Calculated properties

MoP₂ (molybdenum diphosphide) in No. 36, (010) face, 11.1 Å thick film by vdW-DF2 → work function Φ 4.88 eV